Calculated properties

1. rhombohedral BiInSe$_{2}$(10$\bar{1}$0) slab (space group R$\bar{3}$m, no. 166), 8.5 Å film: GGA-PBEsol computed band gap 0.00 eV